Formula	Space group	Theory	Result
monoclinic Ba2CdBr6	#14	r2SCAN+rVV10 shifted to the HSE06 gap	refractive index at 589 nm (along a) 1.93; refractive index at 589 nm (along b) 1.95; refractive index at 589 nm (perpendicular to the ab plane) 1.95
cubic PtAsP	#198	r²SCAN	volume 16.8 Å³ per atom
tetragonal Rb2HgF4	#139	r2SCAN shifted to the HSE06 gap	refractive index at long wavelengths 1.53; electronic permittivity 2.34; refractive index at 589 nm 1.55; birefringence at long wavelengths 0.005; birefringence at 589 nm 0.008; Abbe number 41
HfZr4Ru	C2/m	r²SCAN	quadrupole coupling size (Ru) 68.3 MHz; highest NQR line (Ru) 20.4 MHz
orthorhombic TiV2Al3	#65	r²SCAN	net magnetic moment 0.00 μB per atom
Ac4SbBr5	C2/m	r2SCAN+rVV10	states at the Fermi level 0.29 per eV per atom
monoclinic Ti2TaW2Mo4	#12	r²SCAN	plasma frequency 5.66 eV; rms Fermi velocity 5.22 ×10⁵ m/s; resistivity times mean free path 8.50 ×10⁻¹⁶ Ω m²; lowest plasma frequency 4.65 eV; highest plasma frequency 6.40 eV; resistivity times mean free path along best axis 6.79 ×10⁻¹⁶ Ω m²
tetragonal Y2Pd4Ga3Al	#115	r²SCAN	states at the Fermi level 0.59 per eV per atom
triclinic C12H14Cu3I3N4S	#2	r2SCAN+rVV10	elastic constant (C44) 9.6 GPa; elastic constant (C55) 8.3 GPa; elastic constant (C66) 8.7 GPa; elastic constant (C14) 1.6 GPa; elastic constant (C15) -2.6 GPa; elastic constant (C16) 0.4 GPa
hexagonal YRu	#194	r²SCAN	unscreened plasma energy of free electrons 5.35 eV; least unscreened plasma energy over polarisations 2.63 eV; lowest plasmon 11.25 eV; sunlight absorbed by an opaque piece 46 %; daylight through a 10 nm film 24 %; width of hyperbolic range 0.00 eV
ScHf3N4	Pm-3m	r²SCAN	states at the Fermi level 0.26 per eV per atom
tetragonal PbTe2	#140	r2SCAN+rVV10	formation energy -0.28 eV per atom
orthorhombic AgNiCo2F8	#65	HSE06	sizes of the largest moments within atomic spheres (Co) 2.63 μB; sizes of the largest moments within atomic spheres (Ni) 1.77 μB; sizes of the largest moments within atomic spheres (Ag) 0.60 μB
La2Y2CSb2	I4/mmm	r2SCAN+rVV10	states at the Fermi level per eV per atom of its element (La 5d) 1.55; states at the Fermi level per eV per atom of its element (La 4f) 0.13; states at the Fermi level per eV per atom of its element (Y 4d) 0.87; states at the Fermi level per eV per atom of its element (C 2p) 0.16; states at the Fermi level per eV per atom of its element (Sb 5s) 0.007; states at the Fermi level per eV per atom of its element (Sb 5p) 0.083
rhombohedral BaSrMgRh	#160	r2SCAN+rVV10	resistivity times mean free path along worst axis 29.8 ×10⁻¹⁶ Ω m²; spin polarisation of current -8 %
cubic NbMnFeGa	#216	r²SCAN	volume 14.3 Å³ per atom